DFT results

ωB97M-V//ωB97X-D3(BJ) predicts that gaseous VO (name: vanadium monoxide) has a V(4s) character of the hole left by vertical ionisation of 78 %, a V(3d) character of the hole left by vertical ionisation of 11 %, a weight of the vertical-ionisation hole orbital outside the span of the occupied free-atom shells of 6 % and a root-mean-square (RMS) radius of the orbital from which the electron is removed in vertical ionization of 1.8 angstrom.